Computed values

Formula & Space group & Functional & Width of hyperbolic range [eV] & Mean interband ε2 from 800 to 2500 nm \\
\hline
tetragonal ScMgIn$_{6}$ intermetallic & #123 & r²SCAN & 0.00 & 68 \\
rhombohedral LaPt$_{4}$GaAl$_{2}$ intermetallic & #166 & r²SCAN & 0.10 & 38 \\
rhombohedral La$_{2}$Ni$_{2}$Zn$_{15}$ intermetallic & #166 & r²SCAN & 0.00 & 55 \\
orthorhombic Au$_{4}$In$_{2}$Ga intermetallic & #63 & r²SCAN & 0.00 & 57 \\
orthorhombic BaMg$_{10}$Au$_{2}$ intermetallic & #69 & r²SCAN & 0.00 & 56 \\
orthorhombic SrCa$_{2}$Ga$_{3}$ intermetallic & #65 & r²SCAN & 0.00 & 17 \\
Hf3NiCu2 & Cmmm & r²SCAN & 0.00 & 35 \\
orthorhombic CoNi$_{2}$ intermetallic & #71 & r²SCAN & 0.00 & 47 \\
rhombohedral SrIrGa$_{2}$ intermetallic & #166 & r²SCAN & 0.24 & 22 \\
rhombohedral La$_{2}$YCu$_{9}$ intermetallic & #166 & r²SCAN & 0.00 & 58 \\
NiCu4Sn & Pmmn & r²SCAN & 0.00 & 28 \\
MgNi6Si6 & P6/mmm & r²SCAN & 0.00 & 33 \\